Computed values

| Compound | System | Theory | Remark | T_max of the ALD window (temperature scan from 50 to 400 °C) [°C] |
|---|---|---|---|---|
| Cu on Cu(111) by thermal ALD, Cu(P(CH3)3)Cp/N2O | doses: 10 Pa for 2 s then 100 Pa for 10 s, with 5 s purges | a mean-field microkinetic model on rev-vdW-DF2 (worse than guessing on published processes) | this model missed its lab check; the precursor already loosens a ligand as it lands; the model has no sink for the precursor's carbon, so any that stays limits growth; no sign that the precursor is stable; saturation is unsure, as dense layers rebuild the surface; the precursor may go on decomposing, so the real window may end far lower; the film may be impure | 400 |
| thermal atomic layer deposition of Ni on Ni(111) using Ni(tmeda)Cl2 followed by NH3 | doses: 10 Pa for 2 s then 100 Pa for 10 s, with 5 s purges, tmeda: tetramethylethylenediamine | a mean-field microkinetic model on r2SCAN+rVV10//rev-vdW-DF2 (worse than guessing on published processes) | this model missed its lab check; depends on steps whose barriers are unknown; the model has no sink for the precursor's carbon, so any that stays limits growth; no sign that the precursor is stable; the precursor may be bound too weakly, as this method favours another spin; saturation is unsure, as dense layers rebuild the surface | 400 |
| thermal ALD of Ir on Ir(111) using CpIr(COD) and O2 | doses: 10 Pa for 2 s then 100 Pa for 10 s, with 5 s purges, cod: 1,5-cyclooctadiene | a mean-field microkinetic model on optB88-vdW//rev-vdW-DF2 (worse than guessing on published processes) | this model missed its lab check; the model has no sink for the precursor's carbon, so any that stays limits growth; no sign that the precursor is stable; near this end, the outcome rests on a by-product's vapour pressure, which is very unsure | 325 |
| platinum thermal ALD on the Pt(111) surface by alternating Pt(CH3)2(CO)2 and N2H4 pulses | doses: 10 Pa for 2 s then 100 Pa for 10 s, with 5 s purges | a mean-field microkinetic model on r2SCAN+rVV10//rev-vdW-DF2 (worse than guessing on published processes) | this model missed its lab check; the model has no sink for the precursor's carbon, so any that stays limits growth; no sign that the precursor is stable | 400 |